formula	case	functional	remark	result
a-InGaZnO$_4$ with a surface OH coverage of 6.9 per nm²	reaction [C4H9S]* + MoO2Cl2 → Cl* + [C4H9S]MoO2Cl at a full inhibitor layer of butanethiol (bound by BuSH + OH* → C4H9S* + H2O; 5.2 per nm²), cell footprint 1.16 nm²	optB88-vdW//r2SCAN+rVV10	not checked against measurements; one patch of a glass that a learned potential made; the slab has a lower form; the top may be a constrained point on the way into the layer	saddle-point energy relative to the isolated reactants -0.14 eV
a-SiO$_2$ with a surface OH coverage of 4.1 per nm²	reaction O-H* + Ru(dmpd)2 → O-Ru(dmpd)* + Hdmpd (Ru(dmpd)2 = bis(2,4-dimethylpentadienyl)ruthenium) at a full inhibitor layer of (dimethylamino)trimethylsilane (bound by SiMe3(NMe2) + H* → SiC3H9* + C2H7N; 2.8 per nm²), cell footprint 1.45 nm²	HSE06-D3(BJ)//r2SCAN+rVV10	not checked against measurements; from a constrained structure, not a true saddle; one patch of a glass that a learned potential made; the slab has a lower form	saddle-point energy relative to the isolated reactants 2.81 eV; activation barrier from the adsorbed state 3.46 eV; change in transition-state energy on inhibition, inhibited minus uninhibited, most favourable site on each surface 2.63 eV
bare W(110)	reaction Hf(NMe2)4 → Hf(NMe2)3* + NMe2* (Hf(NMe2)4 = tetrakis(dimethylamido)hafnium) at a full inhibitor layer of iodoethane (bound by EtI → C2H4* + I* + ½ H2; 2.7 per nm²), less one molecule per cell,, 1.48 nm² cell	optB88-vdW//r2SCAN+rVV10	not checked against measurements; from a constrained structure, not a true saddle; the inhibitors move aside, over an unknown barrier; the reference layer relaxed to a lower form	saddle-point energy relative to the isolated reactants -0.11 eV; activation barrier from the adsorbed state 1.00 eV; change in transition-state energy on inhibition, inhibited minus uninhibited, most favourable site on each surface 2.85 eV
bare TiN(100) slab	reaction MoCl5 → MoCl5* (between the inhibitors) at a full inhibitor layer of 1-hexyne (bound by BuCCH → C6H9* + ½ H2; 5.6 per nm²), cell footprint 1.78 nm²	r2SCAN+rVV10	not checked against measurements; the inhibitors move aside, over an unknown barrier; the top may be a constrained point on the way into the layer	saddle-point energy relative to the isolated reactants -0.43 eV
a-Al$_2$O$_3$ with a surface OH coverage of 7.2 per nm²	reaction MoOF4 → MoOF3* + F* at a full inhibitor layer of (dimethylamino)trimethylsilane (bound by SiMe3(NMe2) + H* → SiC3H9* + C2H7N; 2.7 per nm²), cell footprint 1.11 nm²	rev-vdW-DF2//r2SCAN+rVV10	not checked against measurements; from a constrained structure, not a true saddle; one patch of a glass that a learned potential made; the slab has a lower form	saddle-point energy relative to the isolated reactants 0.62 eV; activation barrier from the adsorbed state 1.06 eV; change in transition-state energy on inhibition, inhibited minus uninhibited, most favourable site on each surface 1.05 eV
hydrogenated amorphous silicon nitride (SiN:H) with 20% H (modelled as Si44N62H26)	reaction Si-N + H2O → Si-OH + H-N of one molecule with one Si-N bond, mean over 3 typical bonds	rev-vdW-DF2 on r2SCAN+rVV10 geometries	barely checked against measurements; the glass is a bond-switching model; probably about 0.2 eV too low, to judge by coupled cluster on molecules; many such bonds gave no path; at some sites the attacked bond doesn't fully break; at some sites it includes a lasting rearrangement of the glass	barrier height ΔE‡ relative to the infinitely separated molecule and glass 1.94 eV
a-HfO$_2$ with a surface OH coverage of 6.7 per nm²	reaction Hf(NMe2)4 → HfC8H24N4(H)* (in which the surface's O-H bond parts, with what it took from the surface in brackets; Hf(NMe2)4 = tetrakis(dimethylamido)hafnium) at a full inhibitor layer of trimethoxy(phenyl)silane (bound by SiPh(OMe)3 + H* → SiC8H11O2* + CH4O; 2.5 per nm²), less one molecule per cell,, cell footprint 1.19 nm²	optB88-vdW//r2SCAN+rVV10	not checked against measurements; one patch of a glass that a learned potential made; the reference layer relaxed to a lower form	saddle-point energy relative to the isolated reactants -0.77 eV; activation barrier from the adsorbed state 0.48 eV; change in transition-state energy on inhibition, inhibited minus uninhibited, most favourable site on each surface 1.51 eV
pristine Mo(110)	reaction [O]* + Ru(tmm)(CO)3 → [O]Ru(tmm)(CO)2* + CO (Ru(tmm)(CO)3 = tricarbonyl(trimethylenemethane)ruthenium) at a full inhibitor layer of acetic acid (bound by AcOH → C2H3O* + O* + ½ H2; 3.9 per nm²), less one molecule per cell,, cell footprint 1.54 nm²	r2SCAN+rVV10	not checked against measurements; from a constrained structure, not a true saddle; the top may be a constrained point on the way into the layer	saddle-point energy relative to the isolated reactants -0.09 eV
bare Pt(111)	reaction [C4H9S]* + MoO2Cl2 → Cl* + [C4H9S]MoO2Cl at a full inhibitor layer of butanethiol (bound by BuSH → C4H9S* + ½ H2; 5.4 per nm²), less one molecule per cell,, 1.67 nm² cell	rev-vdW-DF2//r2SCAN+rVV10	not checked against measurements; from a constrained structure, not a true saddle; the products lie above the transition state; the top may be a constrained point on the way into the layer	saddle-point energy relative to the isolated reactants -0.01 eV
non-crystalline SiCN hydrogenated to 39 at.% H (cell formula Si$_{36}$N$_{22}$C$_{28}$H$_{54}$)	reaction Si-N + H2O → Si-OH + H-N of one molecule with one Si-N bond, single site selected for low E$_{TS}$, d(Si–N) = 1.75 Å, attacked Si bonded to 1 H + 3 N, leaving N to 3 Si, ∠Si–N–Si = 113° and 122° from this bond	r2SCAN+rVV10	barely checked against measurements; the glass is a bond-switching model; probably about 0.2 eV too low, to judge by coupled cluster on molecules; the highest of 2 saddles	barrier height ΔE‡ relative to the infinitely separated molecule and glass 0.49 eV; reaction barrier measured from the molecule's most stable state beside the bond 0.88 eV
a-GeS$_2$	reaction Ge-S + HF → Ge-F + H-S of one molecule with one Ge-S bond, mean from a sample of 3 typical bonds	r2SCAN+rVV10	barely checked against measurements; a learned potential made the glass; probably about 0.2 eV too low, to judge by coupled cluster on molecules	barrier height ΔE‡ relative to the infinitely separated molecule and glass 0.94 eV; reaction barrier measured from the molecule's most stable state beside the bond 1.06 eV
disordered RuO$_2$/Ru(0001) with 3.8 OH nm⁻², a stand-in for ruthenium's native oxide	reaction O-H* + TiCl4 → O-TiCl3* + HCl, cell footprint 1.57 nm²	optB88-vdW//r2SCAN+rVV10	r2SCAN+rVV10 missed its lab check on barriers; a structure isn't fully relaxed; its electronic state is in doubt; one patch of a glass that a learned potential made; other bonds change too	saddle-point energy relative to the isolated reactants -0.86 eV